Crystal; Case; Functional; Remark; Result
a-In-Zn-O (cation ratio In:Zn = 1:3); metal atom (of those within 4 Å) whose 1s level changes most at an O vacancy (charge +2); r2SCAN ΔSCF; "not checked against measurements; a learned potential made the glass; some sites include a lasting rearrangement of the glass"; 1σ spread of the Zn 2p core-level binding-energy shift over 31 sites where that atom is Zn 0.26 eV
amorphous In-Ga-Zn oxide (In:Ga:Zn = 2:1:1); metal atom (of those within 4 Å) whose 1s level changes most at an O vacancy (charge +2); HSE06 ΔSCF on r2SCAN geometries; "not checked against measurements; a learned potential made the glass; some sites aren't minima in HSE06; most sites include a lasting rearrangement of the glass"; 1σ spread of the Zn 2p core-level binding-energy shift over 12 sites where that atom is Zn 0.30 eV
amorphous In-Ga-Zn oxide (In:Ga:Zn = 1:2:1); "nearest metal to an H on metal at an O vacancy holding one H (charge -1; with two electrons trapped on metals)"; LAK ΔSCF on r2SCAN geometries; "not checked against measurements; a learned potential made the glass; some sites may ionize in a larger cell; some sites include a lasting rearrangement of the glass; most sites are probably less stable than at charge +1"; 1σ spread of the Zn 2p core-level binding-energy shift over 9 sites where that atom is Zn 0.25 eV